Simulation summary

r²SCAN+rVV10 gives BiSb3Te6 (R3m) a vibrational free energy (50 K) of 15 meV/atom, a vibrational free energy (100 K) of 6 meV/atom, a vibrational free energy (200 K) of -27 meV/atom, a vibrational free energy (298 K) of -72 meV/atom, a vibrational free energy (600 K) of -254 meV/atom and a vibrational free energy (1000 K) of -555 meV/atom.
HSE06 gives calcium erbium sulfide (CaEr2S4) (Pnma) an electronic permittivity of 5.34, a refractive index of 2.31, a birefringence of 0.097, a reflectance below the gap of 0.157 and an electronic polarisability of 22.9 Å³ per formula unit.